At the DFT (r2SCAN) level, an O atom (bonded to 1 In, 1 Ga and 1 Zn; 2.85 Å from the defect) at an O vacancy (charge 0; the missing O was bonded to 1 In and 2 Ga; nearest metals Ga at 1.5 Å, Ga at 1.6 Å, In at 2.3 Å, Zn at 2.9 Å and Zn at 2.9 Å) in non-crystalline In–Ga–Zn oxide with [In]:[Ga]:[Zn] = 1:2:1 (remark: not checked against measurements; a learned potential made the glass; with the core hole its sign may differ) shows an initial-state O 1s binding-energy shift (relative to its element's mean in the defect-free film) of -0.39 eV and an initial-state O 1s binding-energy shift (relative to the same atom without the defect) of -0.08 eV.
According to transition-state theory with Eckart tunneling on PW6B95-D3(BJ)//ωB97X-D3(BJ), the gas-phase ligand-exchange reaction SnH3Cl + SiH4 → SnH4 + SiH3Cl (remark: not checked against measurements) has a log10 of the rate constant in cm³ molecule⁻¹ s⁻¹ (100 °C, high-pressure limit) of -33.2, a log10 of the rate constant in cm³ molecule⁻¹ s⁻¹ (200 °C, high-pressure limit) of -28.7, a log10 of the rate constant in cm³ molecule⁻¹ s⁻¹ (300 °C, high-pressure limit) of -25.8 and a log10 of the rate constant in cm³ molecule⁻¹ s⁻¹ (400 °C, high-pressure limit) of -23.7.
At the r²SCAN on HSE06 geometries level, a defect pair of an O vacancy defect and Al at the Ti position in antiferrodistortive strontium titanium trioxide (charge +2, spin 1/2, on the O site with 4 Sr and 2 Ti at a mean 2.49 Å, about C1 symmetry, nucleus: Sr with 11 O at 2.64 to 2.80 Å, 2.67 Å from the atom with the most spin) (remark: some of the distortion may be the host's own; the isotropic part lacks core polarization) shows an isotropic ⁸⁷Sr hyperfine coupling a of 6.16 MHz and an axial ⁸⁷Sr hyperfine coupling b (A∥ = a + 2b) of 0.35 MHz.
At the hybrid DFT (HSE06) level, a defect pair of the Cu interstitial and Sr at the Hf position in monoclinic hafnium(IV) oxide (P21/c) (lowest formation energy configuration for each q) (remark: not checked against measurements) shows a change in formation energy at a hydrostatic volume change of -1.5% (charge -1, Fermi level at the valence band top) of 330 meV, a change in formation energy at a hydrostatic volume change of +1.5% (charge -1, Fermi level at the valence band top) of -334 meV, a change in formation energy at -2% biaxial strain in the (001) plane (charge -1, Fermi level at the valence band top) of 837 meV, a change in formation energy at +2% biaxial strain in the (001) plane (charge -1, Fermi level at the valence band top) of -792 meV, a change in formation energy at -1% strain under uniaxial stress along [100] (charge -1, Fermi level at the valence band top) of 146 meV and a change in formation energy at +1% strain under uniaxial stress along [100] (charge -1, Fermi level at the valence band top) of -154 meV.
At the PBEsol + Kubo-Greenwood level, a random distribution of Br on the W sublattice of wolfram (Im-3m) (defect-to-lattice-site ratio 3.0:100, frozen ions, orientationally averaged) (remark: spin-orbit coupling, which is left out, would probably raise it) shows a residual resistivity of 33.1 μΩ cm and a residual resistivity per defect concentration of 11 μΩ cm per % of sites.
According to PBEsol on HSE06 geometries, a defect pair of an O vacancy defect and Ca at the Ga position in beta-gallium sesquioxide (charge +3, spin 1, on the Ga site with 4 O at a mean 1.84 Å and the O site with 3 Ga at a mean 1.91 Å, about C1 symmetry, nucleus: Ga with 4 O at 1.83 to 1.85 Å, 3.32 Å from the atom with the most spin) (remark: the isotropic part lacks core polarization) has an isotropic ⁶⁹Ga hyperfine coupling a of -22.1 MHz and an axial ⁶⁹Ga hyperfine coupling b (A∥ = a + 2b) of 0.60 MHz.
At the DFT (PBEsol) level, rutile-type TiO2 with 2 substitutional Al on the Ti sublattice and 1 vacancy on the O sublattice per 8-formula-unit cell (most stable configuration found, (101)-oriented film pseudomorphic on IrO2, P1 symmetry) (remark: not checked against measurements; the film keeps a shear from its dopants' order) shows a strain imposed on the film's plane through the basal lattice constant (positive if tensile) of -1.66 % and a strain imposed on the film's plane through lattice constant c (positive if tensile) of 7.02 %.
At the PBEsol ΔSCF on r²SCAN+rVV10 geometries level, a surface O atom (bonded to H and 3 Y; 0.2 Å above the adsorbate-free surface's top heavy atom) beside reacted HCOOH (split into CHO2 (on Y) and H (on O)) on bare (111) slab of bixbyite-phase Y2O3 (coverage 0.52 × 10¹⁴ cm⁻²) (remark: its lab check passed, but had no case like this; other products may be lower) shows a core-level O 1s binding energy (from the vacuum level of the adsorbate-free surface, calibrated to one measured line) of 536.57 eV and a core-level O 1s binding-energy shift (relative to the substrate's own line) of 2.52 eV.
According to DFT-LDA, layered hexagonal (held flat) GaN with Mg on 16.7% of the cation sites and Zr on 16.7% of the cation sites (clamped to the wurtzite phase's (0001) plane at +2% biaxial strain, one quasi-random Ga32Mg8Zr8N48 cell) (remark: not checked against measurements) has a lattice constant a of 3.326 Å and a lattice constant c of 4.699 Å.
At the DFT (r2SCAN) level, Ba at the Zr position in zirconium(IV) silicate (I41/amd) shows a Bader charge of the Ba atom (defect charge -2) of 1.58 e.
According to ωB97M-V/SMD//B3LYP-D4, the first transition state in the aqueous cleavage of the Si-Si bond of Si(OH)2-Si on an edge of a ten-atom cage cut from silicon and capped with H, as on a (100) face (a cluster model of silicon) by F⁻ with NH4⁺ (3 further explicit waters, etchant at 1 mol/L, its parts already together, associative path; at this point: Si-F forms) has a Si-Si Wiberg bond order (bond to the leaving group) of 0.84, an intrinsic atomic orbital charge on the central Si of 1.19 e, an intrinsic atomic orbital charge on the leaving Si of -0.06 e and a Si-F Wiberg bond order (forming bond) of 0.20.
According to PBEsol on HSE06 geometries, a defect pair of the O interstitial and Sc at the Si position in 4H-carborundum (4H polytype, charge +1, spin 1, on the quasi-cubic site of Si, about C1 symmetry, nucleus: C with 1 O at 1.37 Å, 2 Si at 1.83 Å and 1 Sc at 2.48 Å, with the most spin) (remark: the ground state is unsure) has an isotropic ¹³C hyperfine coupling a of 25.2 MHz, an axial ¹³C hyperfine coupling b (A∥ = a + 2b) of 24.4 MHz and a net spin on the atom (in its Voronoi cell) of 0.507 electrons.
According to HSE06 on r²SCAN geometries, an In atom (bonded to 5 O; 2.67 Å from the defect) at interstitial H (charge -1; as a hydroxyl; nearest metals Zn at 2.5 Å, Zn at 2.6 Å, Zn at 2.6 Å, In at 2.7 Å and In at 2.8 Å) in amorphous oxide of In and Zn in the atomic ratio 2:1 (remark: such values missed their lab check, which had only other elements; a learned potential made the glass; it may ionize in a larger cell; metals trap two of the electrons, and in HSE06 such forms are almost never as stable as charge +1) has a quadrupole coupling C_Q of ¹¹⁵In of -129 MHz.
According to binary-encounter-Bethe (BEB) theory on G0W0 levels//ωB97X-D3(BJ), gaseous AlBr3(OMe2) (name: tribromo(dimethyl ether)aluminium) (remark: not checked against measurements) has a total electron-impact ionization cross section at 12 eV of 1.28 Å², a total electron-impact ionization cross section at 15 eV of 4.75 Å², a total electron-impact ionization cross section at 20 eV of 10.2 Å², a total electron-impact ionization cross section at 30 eV of 17.4 Å², a total electron-impact ionization cross section at 50 eV of 22.5 Å² and a total electron-impact ionization cross section at 70 eV of 23.1 Å².
According to PBEsol ΔSCF on r²SCAN+rVV10 geometries, a C atom (in C2H6Al; bonded to 3 H and Al, and to Rh of the surface) of the adsorbed product of the step AlMe3 → AlMe2* + Me* on bare (111)-oriented rhodium surface (coverage 1.01 × 10¹⁴ cm⁻²) (remark: its lab check passed, but had no case like this; the product may have lower forms) has a core-level C 1s binding energy (from the Fermi level, calibrated to one measured line) of 283.63 eV.
At the harmonic transition-state theory on rev-vdW-DF2 level, the reaction Al(CH3)2Cl* → Al(CH3)2* + Cl* on Al-terminated RuAl(100) precovered with 1.9 dmbd per nm² (1.61 nm² cell, dmbd: 2,3-dimethylbutadiene) (remark: this method missed its lab check on clean surfaces' barriers; the barrier may be too high, as the path starts above the reactants' lowest state; the saddle has no imaginary mode on a rigid slab; may be too fast, as any rise to the separated fragments isn't counted) shows a log10 of the forward rate constant in s⁻¹ (200 °C) of 4.9, a log10 of the forward rate constant in s⁻¹ (300 °C) of 6.4, a log10 of the forward rate constant in s⁻¹ (400 °C) of 7.4 and a log10 of the reaction probability per collision from the gas (300 °C, if the layer doesn't block it) of -0.2.
According to ωB97M-V/SMD//B3LYP-D4 with 12 explicit outer waters and a learned potential's vibrations, the aqueous conversion of [Sn(NO3)(OH)(H2O)] (seesaw, singlet, ligand bound by 2 O) to [Sn(NO3)(OH)(H2O)3] (square pyramidal, singlet, ligand bound by 1 O) (balanced by liquid water; ligand, in any protonation state: nitrate) (remark: not checked against measurements; unsure by about 10 kJ/mol; a species may have a lower form) has a standard Gibbs energy change at 25 °C of 14.0 kJ/mol.
According to harmonic transition-state theory on optB88-vdW//rev-vdW-DF2, the reaction SiH3Cl* → SiH2Cl* + H* on Si-terminated PtSi(011) (axes b < a < c) precovered with 4.4 PF3 per nm² (1.58 nm² surface supercell) (remark: the same calculation in rev-vdW-DF2 missed its lab check on clean surfaces' barriers; the layer has a lower arrangement that the search missed; counts from the reactant's rearranged layer; the search may have missed a lower arrangement of the layer; any barrier to entering the layer is left out) has a log10 of the reaction probability per collision from the gas (300 °C, if the layer doesn't block it) of -1.8.
According to PBEsol on HSE06 geometries, N on O's site next to interstitial H in hexagonal La2O3 (P-3m1) (charge -1, spin 1/2, on the O site with 6 La at a mean 2.73 Å, about C3v symmetry) (remark: this charge is never the stable one) has a net spin on all the H atoms of 0.16 electrons, a net spin on all the La atoms of 0.47 electrons, a net spin on all the N atoms of 0.05 electrons and a net spin on all the O atoms of 0.33 electrons.
According to r²SCAN+rVV10, an O atom (bonded to 2 H, and to In of the surface) of intact adsorbed H2O on pristine InP (110) facet (coverage 0.68 × 10¹⁴ cm⁻²) has a bond length O-H of 0.98 Å, a bond length O-In (to the surface) of 2.35 Å and a height above the adsorbate-free surface's top heavy atom of 1.1 Å.
At the r²SCAN ΔSCF on r²SCAN+rVV10 geometries level, a surface Cu atom (bonded to H and 9 Cu; 0.1 Å above the adsorbate-free surface's top heavy atom; one of 3 alike) beside the adsorbed product of the step B2H6 → H* + B2H5* (B2H6 dissociates at its B-H bond) on bare Cu(111) (coverage 1.14 per nm²) (remark: its lab check passed, but had no case like this; the product may have lower forms) shows a core-level Cu 2p3/2 binding energy (from the Fermi level, calibrated to one measured line) of 932.68 eV, a core-level Cu 2p3/2 binding-energy shift (relative to the substrate's own line) of -0.12 eV, an initial-state part of the Cu 2p3/2 shift (relative to the substrate's own line) of -0.16 eV and a final-state (screening) part of the Cu 2p3/2 shift (relative to the substrate's own line) of 0.04 eV.
At the ωB97X-D3(BJ) level, the gas-phase silylation InCl3 + Si2Cl6 → In(SiCl3)Cl2 + SiCl4 shows an activation entropy at 298 K and 1 bar (from separated reactants, singlet path) of -183.5 J/(mol K) and a zero-point contribution to the activation enthalpy (from separated reactants, singlet path) of 1.4 kJ/mol.
At the harmonic transition-state theory on r²SCAN+rVV10//rev-vdW-DF2 level, the surface reaction SiHBr2(ads) → SiBr2(ads) + H(ads) on ScSi(010) with mixed Sc/Si termination (c < a < b) (remark: the same calculation in rev-vdW-DF2 missed its lab check on barriers; only an estimate, as no saddle converged) shows a log10 of the backward rate constant in s⁻¹ (300 °C, per site at unit coverages) of 8.7.
According to r²SCAN ΔSCF, an In atom (with a share of the trapped electrons; neighbours O at 2.05, 2.06, 2.18 and 2.39 Å; nearest metal Ga at 2.66 Å; 1.82 Å from the defect) at an O vacancy holding one H (charge -1; as H on metal; the missing O was bonded to 3 In and 1 Ga; nearest metals Ga at 1.6 Å, In at 1.8 Å, In at 2.3 Å, In at 2.7 Å and In at 3.4 Å) in non-crystalline In–Ga–Zn oxide with [In]:[Ga]:[Zn] = 3:1:1 (remark: not checked against measurements; a learned potential made the glass; metals trap two of the electrons, and in HSE06 such forms are almost never as stable as charge +1; without the cell's charged background, about 0.2 eV higher per unit of positive charge) has a core-level In 3d binding-energy shift (relative to its element's mean in the defect-free film) of -0.17 eV.